Simulation summary

r2SCAN+rVV10 shifted to the HSE06 gap run on ordered CdTe0.5Se0.5 in I-42d finished: static index of refraction (electronic only) = 2.60, high-frequency dielectric constant = 6.77, real part of the complex refractive index at 589 nm = 2.85, Δn (long-wavelength limit) = 0.003, optical anisotropy Δn (589 nm) = 0.014, direct absorption onset at α = 1 μm⁻¹ = 1.53 eV
r2SCAN run on IrMn2Ti3 in P4/mmm finished: total magnetic moment per atom = 0.11 Bohr magnetons per atom
HSE06 run on CoNi3Cs2F12 in C2/m finished: largest sphere-integrated Co moment magnitude = 3.21 μB, largest sphere-integrated Ni moment magnitude = 1.52 μB
r2SCAN run on Ga2Nb3Ti in Cmmm finished: spectral reflectance R(λ) at 450 nm = 52 %, spectral reflectance R(λ) at 550 nm = 55 %, spectral reflectance R(λ) at 633 nm = 56 %, spectral reflectance R(λ) at 650 nm = 56 %
r2SCAN run on IrCuF6 in C2/c finished: B0 = 48 GPa
r2SCAN+rVV10 run on ThCs2Br8 in C2/m finished: abs(CQ) for Th = 1111 MHz, highest nuclear quadrupole resonance frequency of thorium = 333 MHz
r2SCAN+U run on RuCuO4 in Pnc2 finished: volume per atom = 10.1 Å³/atom
r2SCAN run on ScMg3Rb2F12 in R-3m finished: Rb 4p orbital occupancy per atom = 6.0, occupied Rb 4p band center relative to the Fermi level = -7.25 eV, Sc 3d orbital occupancy per atom = 1.0, occupied Sc 3d band center relative to the Fermi level = -2.13 eV, F 2p orbital occupancy per atom = 5.7, occupied F 2p band center relative to the Fermi level = -1.34 eV